the second transition state in the aqueous cleavage of the Si-N bond of Si(OH)3-NH2 (a cluster model of silicon nitride) by HF, 1 further explicit water, etchant at 1 mol/L, associative path; at this point: Si-N breaks
functional: ωB97M-V/SMD//B3LYP-D4
Si-N WBO (bond to leaving group): 0.12
intrinsic atomic orbital partial charge on the central silicon atom: 1.97 e
IAO partial charge of the leaving nitrogen atom: -0.85 e

gaseous CuF2, name: copper difluoride
functional: G0W0@ωB97X-D3(BJ)//ωB97X-D3(BJ)
remark: not checked against measurements
negative of the energy of occupied level 1 relative to vacuum, counted from the highest, degenerate levels grouped: 13.4 eV
negative of the energy of occupied level 2 relative to vacuum, counted from the highest, degenerate levels grouped: 14.3 eV
negative of the energy of occupied level 3 relative to vacuum, counted from the highest, degenerate levels grouped: 14.5 eV
negative of the energy of occupied level 4 relative to vacuum, counted from the highest, degenerate levels grouped: 15.0 eV
negative of the energy of occupied level 5 relative to vacuum, counted from the highest, degenerate levels grouped: 15.5 eV
negative of the energy of occupied level 6 relative to vacuum, counted from the highest, degenerate levels grouped: 16.3 eV

amorphous indium gallium zinc oxide with an atomic ratio of In:Ga:Zn = 1:4:1, O atom (bonded to 1 In, 1 Ga and 1 Zn at 1.80 to 2.16 Å), quenched sample no. 6, free of defects
functional: r2SCAN with semicore states
remark: such values missed their lab check; a learned potential made the glass
¹⁷O NMR quadrupolar coupling parameter C_Q: 4.55 MHz

clean GaN(10-10) slab, surface N atom (bonded to 3 Ga, and to W of the adsorbate; 0.2 Å above the adsorbate-free surface's top heavy atom) beside the adsorbed product of the step WF6 → WF5* + F*, adsorbed at a surface density of 1.01 × 10¹⁴ per cm²
functional: PBEsol ΔSCF on r2SCAN+rVV10 geometries
remark: its lab check passed, but had no case like this; the product may have lower forms
binding energy E_b of the nitrogen 1s level with respect to the vacuum level of the surface without adsorbates (calibrated to one measured line): 402.96 eV
N 1s core-level shift with respect to the substrate line: 0.88 eV

bilayer of GaSe-type Ga2SSe (S-Ga-Ga-Se from the bottom) on SnS2 sliding from AbC AccA to AbC BaaB stacking, stacking sequence read from the bottom up, capital letters denote anions, lattice-matched by strain
functional: LDA
remark: not checked against measurements
in-plane lattice constant: 3.620 angstrom
change in the electrostatic potential jump, upper minus lower vacuum: -72.6 mV
switchable 2D polarization (half the absolute change in out-of-plane dipole moment per unit area): 0.322 pC/m
ΔE_slide out of AbC AccA stacking: 17.79 meV per unit cell
interlayer sliding barrier per unit area leaving AbC AccA stacking: 1.568 meV/Å²
ΔE_slide out of AbC BaaB stacking: 14.25 meV per unit cell

F at the Σ3 (112) symmetric tilt boundary with a [1-10] tilt axis in fcc iridium, on Ir sites, solute coverage 5.52 atoms/nm²
functional: r2SCAN
shortest F–Ir interatomic distance: 2.12 angstrom
QTAIM (Bader) atomic charge of the F solute: -0.63 e
GB expansion along the plane normal, referenced to the clean GB: -0.03 angstrom

bare Ge(100), with buckled dimers (p(2×2)), Cl atom (bonded to Ge of the surface; one of 2 alike) of reacted GeCl4 (split into Cl2Ge (on Ge) and 2 × Cl (on Ge)), coverage 0.78 per nm²
functional: r2SCAN on r2SCAN+rVV10 geometries
remark: other products may be lower
atoms-in-molecules (AIM) charge on Cl in the ground state: -0.58 e
net Bader charge of the core-ionized chlorine atom, core-hole charge included: 0.06 e
ΔN_Bader of the adsorbate (core-hole state minus ground state, overestimates charge transfer): 0.27
range of initial-state Cl 2p3/2 core-level shifts among like atoms (max − min): 0.31 eV

amorphous oxide of Ga and Zn in the atomic ratio 1:2, O atom (bonded to 1 Ga and 3 Zn; 3.37 Å from the defect) at interstitial H (charge +1; as a hydroxyl; nearest metals Ga at 2.2 Å, Ga at 2.4 Å, Zn at 2.5 Å, Zn at 2.7 Å and Zn at 2.9 Å)
functional: r2SCAN
remark: such values missed their lab check; a learned potential made the glass
¹⁷O NMR quadrupolar coupling parameter C_Q: -0.92 MHz
EFG asymmetry parameter η: 0.58

an extra Zr atom in amorphous HfO2, mean over cells' lowest sites
functional: PBEsol on r2SCAN geometries
remark: not checked against measurements; a learned potential made the glass; charge or spin leaves the guest in some cells; this method may prefer other sites; a charge between them is left out, as it didn't stay on the guest
transition level ε(3+/1+) measured from the VBM: 3.02 eV

strontium-doped ZrO2 in the polar Pca2_1 phase, Sr on 6.25% of cation sites with compensating V_O on 3.12% of O sites, in-plane cell vectors of the polar phase's (001) plane scaled by 0% biaxial strain, own orientation of lowest energy, one special quasi-random Zr30Sr2O62 cell
functional: r2SCAN+rVV10
crystal volume per cation-sublattice site: 34.42 Å³
mean biaxial stress (tension positive): 0.0 GPa

amorphous oxide of In and Ga in the atomic ratio 1:1, Ga atom (bonded to 4 O; 2.85 Å from the defect) at an O vacancy with one H 2.5 Å away (charge -1; as H on metal; the missing O was bonded to 3 In; the metals nearest to the vacant site are In at 1.6 Å, In at 1.9 Å, In at 2.2 Å, Ga at 3.2 Å and In at 3.5 Å)
functional: LAK on r2SCAN geometries
remark: such values missed their lab check; a learned potential made the glass; metals trap two of the electrons, and in HSE06 such forms are almost never as stable as charge +1; the sign means little, as η is near 1
C_Q (e²qQ/h) of ⁷¹Ga: -20.0 MHz

the aqueous cleavage of the Si-Si bond of Si(OH)3-Si(SiH3)2GeH3 (a cluster model of SiGe) by water, 3 further explicit waters, in pure water, an alternative to the lowest path found, associative path
functional: ωB97M-V/C-PCM//B3LYP-D4
remark: this method missed its lab check
Gibbs free energy barrier at 25 °C (largest rise from the reactants or any preceding minimum): 84.2 kJ mol⁻¹

aqueous cleavage of the B-O bond of [B(OH)F2-OSiH3]⁻ (a cluster model of borosilicate glass) by HF with H3O⁺, 3 more H2O in the explicit shell, preassociated etchant at 1 mol/L, dissociative (bond breaks first)
functional: ωB97M-V/SMD//B3LYP-D4
remark: this method missed its lab check
ΔG_RC relative to isolated reactants (T = 25 °C): -12.5 kJ mol⁻¹
ΔG_PC relative to isolated reactants (T = 25 °C): -26.2 kJ mol⁻¹

the gas-phase dissociative electron attachment e⁻ + WCl5(NEt2) → WCl4(NEt2)⁻ + Cl
functional: B2GP-PLYP-D3(BJ)//ωB97X-D3(BJ)
remark: not checked against measurements
0 K thermochemical limit for the reaction: -0.27 eV

alpha-alumina [R-3c], substitutional Mg impurity at the Al site complexed with a substitutional Ge impurity at the Al site, charge +1, spin 1/2, about C1 symmetry, nucleus: Mg with 6 O at 1.93 to 2.11 Å, part of the defect, 2.01 Å from the atom with the most spin
functional: DD-PBE0 on HSE06 geometries
remark: HSE06, which gave the structure, may spread the hole too far
local spin population from Voronoi analysis: 0.001 electrons

HF on θ-CuAl2(101), Al/Cu termination
functional: rev-vdW-DF2
intramolecular F–H bond length of the adsorbed species: 0.96 angstrom

α-cristobalite SiO2(101) surface with 4.9 single silanol groups per nm², band of the rock of CH3 bonded to N (mixed with the antisymmetric N-C stretch of CH3 bonded to N; the 2nd highest in wavenumber of 3 such; 8 modes per cell) at the reacting site before the step O-Mo(NMe2)3* → O-MoH(NMe2)2* + MeN=CH2 (earlier: Mo(NMe2)4 binds at O-H and loses NMe2 as HNMe2), 1.6 nm² per periodic cell
functional: r2SCAN+rVV10
remark: such values missed their lab check in r2SCAN+rVV10
harmonic freq. (intensity-weighted avg.): 1063 cm-1
harmonic wavenumber after deuteration (H → D): 833 cm-1

HfZrO4 (HZO) [Pc], substitutional Ti impurity at the Hf site complexed with a substitutional Al impurity at the Hf site, polar orthorhombic phase, Hf and Zr in alternate (001) planes, charge -2, spin 1/2, about C1 symmetry, nucleus: Al with 6 O at 1.89 to 2.10 Å, part of the defect, 3.61 Å from the atom with the most spin
functional: DD-PBE0 on HSE06 geometries
remark: the isotropic part lacks core polarization
²⁷Al isotropic hyperfine coupling constant: 0.44 MHz
²⁷Al dipolar hyperfine coupling b (A_∥ = a_iso + 2b): 0.46 MHz

ZrO2 [Pca21], Zn on Zr's site
functional: r2SCAN
Q_Bader(Zn), q = +2: 1.41 e
Q_Bader(Zn), q = 0: 1.40 e
Q_Bader(Zn), q = -2: 1.40 e

CoF2(110), reaction Co(CH3)2* → Co vacancy + Co(CH3)2(g) at a top Co atom (originally bonded to 5 F), 1.25 nm² slab cell
functional: HSE06-D3(BJ)//r2SCAN+rVV10
remark: not checked against measurements
etch product desorption energy: 2.17 eV

TaN [P-6m2], Rh migration by the vacancy mechanism, on N's site, paired with a vacancy of N
functional: RPBE on r2SCAN geometries
remark: not checked against measurements; activation energies built on it missed their lab check
barrier to migration parallel to the (001) plane: 3.73 eV
upper limit on the migration energy for diffusion in all three dimensions: 4.19 eV
energy of the highest solute–vacancy exchange transition state above the lowest-energy solute–vacancy pair: 3.73 eV

amorphous oxide of In and Zn in the atomic ratio 1:5, Zn atom (bonded to 4 O; 3.51 Å from the defect) at an O vacancy (charge +2; the missing O was bonded to 4 Zn; nearest metals Zn at 1.9 Å, Zn at 2.0 Å, Zn at 2.1 Å, Zn at 2.9 Å and Zn at 3.3 Å)
functional: HSE06 on r2SCAN geometries
remark: such values missed their lab check; a learned potential made the glass
⁶⁷Zn NMR quadrupolar coupling parameter C_Q: 14.3 MHz

HF/anatase-TiO2(001) (coverage 1.6 nm⁻², clean starting surface), 1.28 nm² slab cell
functional: r2SCAN+rVV10
remark: a rebuilt layer, which a real surface needn't reach; the starting surface has a lower form
Q_Bader (mean) of added F bound to 1 Ti: -0.67 e
⟨d(F–Ti)⟩ for added F bonded to 1 Ti: 1.809 angstrom

Si(111), with one OH on each top Si atom, Br atom (no bond to the surface; accepting 3 H bonds from O) of reacted HBr (split into Br (with no bond to the surface) and H (on O)), coverage 0.87 per nm²
functional: r2SCAN on r2SCAN+rVV10 geometries
remark: an idealized termination; other products may be lower
atoms-in-molecules (AIM) charge on Br in the ground state: -0.65 e
net Bader charge of the core-ionized bromine atom, core-hole charge included: 0.11 e
ΔN_Bader of the adsorbate (core-hole state minus ground state, overestimates charge transfer): 0.24

one Ga atom on free-standing monolayer 1H-WSe2 with two neighbouring Se vacancies in the upper face, where it lands from above, in a periodic sheet of 79 atoms
functional: r2SCAN+rVV10
HOMO level, with the atom-side vacuum level as zero: -5.18 eV
LUMO energy referenced to vacuum at the atom-bearing face: -4.58 eV

the reaction CH3C(CH2)OH* → CH3C(CH)OH* + H* on Al/Ru-terminated RuAl(110)
functional: rev-vdW-DF2
remark: this method missed its lab check
transition-state energy relative to the adsorbed reactant: 0.16 eV
transition-state energy referenced to the vapor-phase reactant: -1.25 eV

w-aluminum nitride, interstitial O atom, μ_tot(q = +1) = 1 μB, μ_tot(q = 0) = 0 μB
functional: HISS
remark: the same atoms are lower as another defect; such values missed their lab check
vertical PL energy, conduction band electron captured by the defect at q = +1: 3.67 eV
optical ionization energy (vertical) for hole detrapping from charge +1: 2.94 eV

gas-phase ligand exchange TiCpCl3 + AlCl3 → TiCl4 + AlCpCl2
functional: PW6B95-D3(BJ)//ωB97X-D3(BJ)
remark: not checked against measurements
enthalpy of reaction at 298 K: 79.1 kJ mol⁻¹

intralayer Si interstitial in free-standing monolayer WSi2N4
functional: HSE06
remark: such values missed their lab check
transition level ε(2+/1+) measured from the VBM: -0.44 eV
transition level ε(2+/1+) measured down from the CBM: 3.08 eV
Fermi-level position of the +2/+1 charge-state transition, with the vacuum level as zero: -5.93 eV

monoclinic HfO2 [P21/c], Mg on Hf's site next to N on O's site, charge 0, spin 1/2, on the O site with 3 Hf at a mean 2.08 Å, about C1 symmetry, nucleus: Hf with 6 O at 2.04 to 2.27 Å and 1 N at 2.24 Å, 2.24 Å from the atom with the most spin
functional: PBEsol on HSE06 geometries
remark: the isotropic part lacks core polarization
isotropic component of the ¹⁷⁷Hf hyperfine tensor: -18.6 MHz
axial part (A∥ − A_iso)/2 of the ¹⁷⁷Hf hyperfine tensor: -0.59 MHz

the reaction CH3OH* → CH2OH* + H* on Ru(0001) precovered with 1.3 cod per nm², 1.59 nm² cell, cod: 1,5-cyclooctadiene
functional: harmonic transition-state theory on optB88-vdW//rev-vdW-DF2
remark: the same calculation in rev-vdW-DF2 missed its lab check on clean surfaces' barriers; any barrier to entering the layer is left out
log10(reaction probability per collision from the gas) at 300 °C, site blocking by the layer ignored: -5.6

OH on F-capped TiN(111), one full F layer on the next layer's N sites, adsorbed without dissociation, 1.08/nm²
functional: r2SCAN+rVV10
remark: not checked against measurements; an idealized termination; at best metastable, as a reacted form is lower in r2SCAN+rVV10; a bond of the surface opens
E_slab+ads − E_slab − E_ads,free: -3.42 eV